First-principles data

Crystal & System & Functional & Remark & Shortest N-C bond distance [Å] & Longest N–C bond length [Å] & N-Hf bond distance [Å] & Height relative to the topmost heavy atom of the surface before adsorption [Å] \\
\hline
clean α-quartz SiO$_{2}$(0001), reconstructed with Si–O–Si bridges & N atom (in C9H24HfN3; bonded to 2 C and Hf; one of 3 alike) of the adsorbed product of the step Hf(NEtMe)4 → Hf(NEtMe)3* + NEtMe*, surface coverage 0.70 nm⁻² & r2SCAN+rVV10 & the product may have lower forms & 1.45 & 1.46 & 2.04 & 3.1 \\
hydroxylated wurtzite ZnO(10-10) with 3.0 terminal OH, 3.0 bridging OH and 3.0 H$_{2}$O per nm² & N atom (in C9H24HfN3; bonded to 2 C and Hf; one of 3 alike) of the adsorbed product of the step O-H* + Hf(NEtMe)4 → O-Hf(NEtMe)3* + HNEtMe, surface coverage 0.75 nm⁻² & r2SCAN+rVV10 & the product may have lower forms & 1.45 & 1.46 & 2.07 & 2.3 \\